Computed values

Within r2SCAN+rVV10, zinc-blende BeSe [F-43m] is found to have a bulk elastic modulus of 81 GPa. As measured, it has a bulk modulus of 92.2 GPa. Within Boltzmann equation in r2SCAN+U, orthorhombic dicalcium cuprate [No. 71] (remark: without scattering by spins) is found to have a r2SCAN+U Boltzmann-transport phonon thermal conductivity anisotropy factor (highest/lowest direction) at T = 300 K of 1.30, a minimum over directions of the lattice thermal conductivity κ_l at 300 K from Boltzmann transport using r2SCAN with a Hubbard U correction of 8.75 W m⁻¹ K⁻¹, a r2SCAN+U BTE lattice thermal conductivity κ_lat at 300 K, averaged over x, y and z of 9.72 W m⁻¹ K⁻¹ and an average lattice thermal conductivity at 300 K for a grain size of 20 nm (r2SCAN+U) of 5.17 W m⁻¹ K⁻¹. Within optB86b-vdW, orthorhombic TlBr2 [No. 52] is found to have a net spin moment of 0.00 μ_B/atom. orthorhombic arsenic telluride [No. 62] was studied in HSE06+D3, where its net spin moment equals 0.00 μ_B/atom.